[DFT (r2SCAN)] β-Hf2O9P2: bulk modulus = 169 GPa
[DFT (r2SCAN)] Cd2B2O5 in P-1, No. 2: density ρ = 5.14 g/cm³, energy relative to competing phases = -3 meV/atom, E_coh = 5.25 eV per atom
[hybrid DFT (HSE06)] LiIO3 in Pnma: E_f = -0.85 eV per atom; vs measured: LiIO3 (P63): formation enthalpy -120.31 kcal/mol (298 K)
[DFT (r2SCAN)] Pb4Pt3Ir in P2_1/m, No. 11: magnetic moment per atom = 0.00 μB per atom
[DFT (r2SCAN)] La2O4 in P-1, No. 2: magnetic moment per atom = 0.00 μB per atom
[HSEsol] BeBaO2 in R-3c, No. 167: magnetic moment per atom = 0.00 μB per atom
[DFT (r2SCAN)] Ti7In2B12 in P-6m2: V/N = 10.2 Å³/atom
[r2SCAN+rVV10] NaCa3MgOs2Si2 in P4/nmm: average surface energy γ_avg of the Wulff particle = 0.57 J/m2, fractional area of the dominant set of symmetry-equivalent faces on the Wulff polyhedron = 67 %, flatness of the equilibrium crystal habit = 4.02, elongation of the equilibrium crystal habit = 1
[DFT (r2SCAN)] GeSi2O6 in C2, No. 5: G-modulus = 37 GPa, Young modulus = 86 GPa
[DFT-PBEsol] Cd3Zr2 in R-3m, No. 166, (0001) face: surface energy γ = 0.98 J/m2
[hybrid DFT (HSE06)] Ir2O3 in R-3c: magnetic moment per atom = 0.00 μB per atom
[the study of a defect (r2SCAN, against HSE06's band edges, with one trapped carrier's self-interaction removed)] VTlNa2O4 in I-42m, No. 121, N-on-O substitution: defect formation energy E_f (E_F at midgap, most favorable chemical potentials) = 2.74 eV, E_peak of the acceptor emission = 1.92 eV
[hybrid DFT (HSE06)] perovskite RhLaO3: theoretical E_g^dir = 2.16 eV, theoretical E_gap with SO coupling = 2.14 eV; vs measured: band gap 1.6 eV, band gap 1.6 eV (perovskite, approximate value)
[DFT (r2SCAN)] HgCd3Ge2Si2P8 in P-4: bulk modulus = 78 GPa
[derived from HSE06, and from the study of doping limits (r2SCAN+rVV10, against HSE06's band edges)] LiSiSe2 in P2/c, No. 13: Fermi energy range ΔE_F between the two doping limits = 0.41 eV
[r2SCAN+rVV10] Be5Sb2Te4 in I-4m2, No. 119: magnetic moment per atom = 0.00 μB per atom
[HSE06+D3] Mg3Cs4As2S2 in Cccm, No. 66: theoretical E_g^dir = 1.59 eV, density ρ = 3.68 g/cm³
[DFT (r2SCAN)] Mg31LiO32 in Pm-3m, No. 221: theoretical bandgap = 0.00 eV
[DFT (r2SCAN)] Au14Zr32C16PS in Amm2, No. 38: density ρ = 9.14 g/cm³, energy relative to competing phases = 79 meV/atom, E_coh = 6.42 eV per atom, density of states at the Fermi level = 0.65 per eV per atom
[DFT (r2SCAN)] Cd2Si3Se8 in P-4, No. 81: E_f = -0.57 eV per atom
[DFT (r2SCAN)] ZnO in Immm, No. 71: E_b (hydrogenic donor) = 3.2 meV, a_B* of a hydrogen-like donor = 68.4 Å, static dielectric constant for point-charge screening = 36.8
[r2SCAN+rVV10] AlTa3C2 MAX phase: bulk modulus = 242 GPa
[RPBE] Bi7BeCuPd15 in P1, No. 1, compare: mixture: V_RPBE = 18.93 Å³/atom, E_form (GGA-RPBE) = -0.231 eV per atom
[r2SCAN+rVV10] LaBa2N2 in R-3m, No. 166: average surface energy γ_avg of the Wulff particle = 0.43 J/m2, fractional area of the dominant set of symmetry-equivalent faces on the Wulff polyhedron = 39 %, flatness of the equilibrium crystal habit = 1.21, elongation of the equilibrium crystal habit = 1, sphericity Ψ of the equilibrium particle shape = 0.89, energy of formation of a 5 nm nanocrystal = -0.901 eV per atom